RbBa4Nb13O22 in I4mm, no. 107
functional: DFT-r2SCAN
density: 6.67 g/cm³
energy above competing phases: 28 meV/atom
states at Fermi level: 0.19 per eV per atom

Ru2GaP in P21
functional: r2SCAN+rVV10
density: 9.27 g/cm³
energy above competing phases: 48 meV/atom
cohesive energy: 5.46 eV/atom

alpha-ThSi2-type LaSi2 in I41/amd
functional: DFT-r2SCAN
density: 4.94 g/cm³
energy above competing phases: -13 meV/atom
cohesive energy: 5.13 eV/atom
states at Fermi level: 0.44 per eV per atom
experimental value: density 5 g/cm³ (tetragonal, ThSi2 type)

Ti6MnCu4Cd2 in I4/mmm, no. 139
functional: DFT-r2SCAN
density: 6.93 g/cm³
energy above competing phases: 7 meV/atom
cohesive energy: 3.90 eV/atom
states at Fermi level: 0.49 per eV per atom

TiTa3Si2 in Cmmm, no. 65
functional: DFT-r2SCAN
density: 11.28 g/cm³
energy above competing phases: -6 meV/atom
cohesive energy: 6.97 eV/atom
states at Fermi level: 0.58 per eV per atom

La2MgPd2 in P4/mbm, no. 127
functional: r2SCAN+rVV10
density: 6.93 g/cm³
energy above competing phases: -3 meV/atom
cohesive energy: 4.55 eV/atom
states at Fermi level: 0.64 per eV per atom

Ru2Pt in R-3m, no. 166
functional: DFT-r2SCAN
density: 15.58 g/cm³
energy above competing phases: 27 meV/atom
states at Fermi level: 1.08 per eV per atom

CaY2O4 in Pnma
functional: DFT-r2SCAN
density: 4.85 g/cm³
energy above competing phases: 60 meV/atom
cohesive energy: 6.72 eV/atom